compound	space group	theory	result	expt.
ZnIn2ZrS4	P2/m, no. 10	r2SCAN+rVV10	calculated density 4.89 g/cm^3; E_coh 4.10 eV atom⁻¹	-
CdGa2O4 (cadmium gallium oxide)	Cmcm, no. 63	r2SCAN meta-GGA	calculated density 7.29 g/cm^3; E_coh 4.37 eV atom⁻¹	CdGa2O4 (spinel, Fd-3m): density 6.62 g/cm³ (X-ray density)
Y3Ag2Hg3	P-62m, no. 189	r2SCAN+rVV10	calculated density 9.56 g/cm^3; formation energy with respect to competing phases 60 meV per atom; E_coh 3.12 eV atom⁻¹; total DOS at the Fermi energy 0.79 per eV per atom	-
alpha-caesium lead iodide	Pm-3m, no. 221	r2SCAN+rVV10	calculated density 4.86 g/cm^3; formation energy with respect to competing phases 59 meV per atom; E_coh 2.79 eV atom⁻¹	-
AuSiAs	Pca21, no. 29	r2SCAN meta-GGA	calculated density 7.83 g/cm^3; E_coh 3.66 eV atom⁻¹	-
KBC7	Amm2, no. 38	r2SCAN meta-GGA	calculated density 1.88 g/cm^3; formation energy with respect to competing phases -57 meV per atom; E_coh 6.83 eV atom⁻¹	-
Rb2Na2BaP2	P21/m, no. 11	r2SCAN+rVV10	calculated density 3.26 g/cm^3; formation energy with respect to competing phases 35 meV per atom; E_coh 2.49 eV atom⁻¹	-
Pd2HfIn	Fm-3m	r2SCAN meta-GGA	calculated density 11.99 g/cm^3; formation energy with respect to competing phases -26 meV per atom; E_coh 4.97 eV atom⁻¹; total DOS at the Fermi energy 0.55 per eV per atom	-
Nb4AlC3 MAX phase	-	r2SCAN meta-GGA	calculated density 6.95 g/cm^3; formation energy with respect to competing phases 10 meV per atom; E_coh 7.17 eV atom⁻¹; total DOS at the Fermi energy 0.28 per eV per atom	density 7.06 g/cm³ (theoretical density from lattice parameters)
La2GeI2	P-3m1, no. 164	r2SCAN+D4	calculated density 5.24 g/cm^3; formation energy with respect to competing phases -19 meV per atom	-
MgPd5As	P4/mmm	r2SCAN meta-GGA	calculated density 9.52 g/cm^3; formation energy with respect to competing phases -58 meV per atom; E_coh 4.11 eV atom⁻¹; total DOS at the Fermi energy 0.26 per eV per atom	-
NaPtP	P213, no. 198	r2SCAN meta-GGA	calculated density 6.81 g/cm^3; formation energy with respect to competing phases -11 meV per atom; E_coh 4.10 eV atom⁻¹; total DOS at the Fermi energy 0.17 per eV per atom	-